Calculated properties

Compound; Symmetry; Case; Theory; Remark; Formation energy from the elements [eV atom⁻¹]
IrCo; #160; -; rev-vdW-DF2; "not the ground state; doubtful: it includes the strain energy of another functional's geometry"; 0.1
Ta2MoMnRu2; I4mm; -; MACE-MPA-0 (machine-learned potential); -; -0.2
MgMn2Cl6; #12; freestanding sheet, 1-layer; r2SCAN+rVV10; not the ground state; -1.8
Ta2WB2; #127; -; DFT-PBEsol; -; -0.7
TaNb2Mo8; #12; -; MACE-MPA-0 (machine-learned potential); -; -0.1
UReB4; #65; -; N12; doubtful: it includes the strain energy of another functional's geometry; -0.7
SrAl2Te4; #125; -; PET-OMat-S (machine-learned potential); -; -0.9
Ti2Nb2CN3; #123; -; r2SCAN+D3(BJ); -; -1.4